First-principles data

polar orthorhombic (Pca21) ZrO2 with La on 3.12% of the cation sites and Cl on 1.56% of the anion sites, stress-free, one quasi-random Zr31LaO63Cl cell, uniform polarization reversal with oxygen crossing the cation planes, through Pbcm | r2SCAN+rVV10 | volume per cation at the transition state: 33.86 Å3 | theoretical band-gap energy (at the transition state): 4.18 eV